{"compound": "M-TaYO4", "method": "DFT-PBEsol", "shortest distance from Ta to another atom [Å]": 1.871}